{"formula": "rhombohedral TlGe3SbTe5", "sg": "R3m", "xc": "hybrid DFT (HSE06)", "calculated least direct gap [eV]": 0.74}
{"formula": "orthorhombic magnesium molybdenum nitride Mg3MoN4", "sg": "Pmn21", "xc": "hybrid DFT (HSE06)", "calculated least direct gap [eV]": 4.33, "calculated band gap with spin-orbit coupling [eV]": 4.24}
{"formula": "monoclinic SiSeS", "sg": "C2/m", "xc": "hybrid DFT (HSE06)", "calculated least direct gap [eV]": 3.54}
{"formula": "jadeite (NaAlSi2O6)", "sg": "C2/c", "xc": "hybrid DFT (HSE06)", "calculated least direct gap [eV]": 7.43}